Calculated properties

formula & symmetry & case & method & remark & result \\
\hline
Si2CN4 & Aea2 & Zr on C's site & r²SCAN with HSE06 band edges + a polaron self-interaction correction & less sure for a partly filled d or f shell; the host's gap may be too narrow & (1+/0) donor level above the valence band 2.07 eV; (1+/0) donor level below the conduction band 3.70 eV \\
Ni-adatom defect on free-standing monolayer SnSe in the puckered phase & - & - & hybrid DFT (HSE06) & the same atoms are lower as another defect; an unsure charge correction; such values missed their lab check & (2+/1+) double donor level above the valence band -0.09 eV; (2+/1+) double donor level below the conduction band 1.69 eV; CTL (+2/+1) w.r.t. vacuum -4.87 eV \\
α-Ga2O3 & R-3c & interstitial Pt & r²SCAN with HSE06 band edges & a lower state may be missing; spin-orbit coupling matters here, and is left out; less sure for a partly filled d or f shell; an unsure finite-size correction; a charge may not be stable; the host's gap may be too narrow; the guest may have taken a host atom's site & (4+/3+) transition level above the valence band 2.62 eV; (4+/3+) transition level below the conduction band 2.01 eV \\
stibnite Sb2S3 & Pnma & interstitial Mg & hybrid DFT (HSE06) & a lower state may be missing; this method missed its lab check & (2+/0) transition level above the valence band 1.33 eV; (2+/0) transition level below the conduction band 0.51 eV \\
MgZn3Se4 & P-43m & interstitial F, an ordered alloy & DD-RSH-CAM & a lower state may be missing; this method missed its lab check & (1+/1-) transition level above the valence band 0.90 eV; (1+/1-) transition level below the conduction band 2.47 eV \\
BN & F-43m & Fe on B's site, net spin 5 μB at charge 0 and 4 μB at charge -1 & hybrid DFT (HSE06) & - & (0/1-) acceptor level above the valence band 3.22 eV; (0/1-) acceptor level below the conduction band 2.57 eV \\
bixbyite Y$_2$O$_3$ & - & Bi atom occupying an Y lattice site ($\mathrm{Bi_{Y}}$), at the Y site with 6 O neighbors (average distance 2.28 Å), spin moment 0 μB in the -2 charge state and 1 μB in the -3 charge state, with the -3 charge state in a metastable structure & hybrid DFT (HSE06) & one charge is never the lowest (negative U); one charge would lose its carrier to a band; the host itself traps this carrier about as well & (2-/3-) triple acceptor level above the valence band 5.68 eV; (2-/3-) triple acceptor level below the conduction band -0.02 eV \\
rhombohedral Bi$_2$Se$_3$ & - & H atom occupying a Se lattice site ($\mathrm{H_{Se}}$), substitutional on Wyckoff letter c (multiplicity 6), bismuth coordination number 3, mean neighbour distance 2.85 Å & DD-RSH-CAM + a hydrogenic model with r²SCAN's band mass & spin-orbit coupling matters here, and is left out; this method missed its lab check & (1+/0) donor level above the valence band 0.75 eV; (1+/0) donor level below the conduction band 0.00 eV \\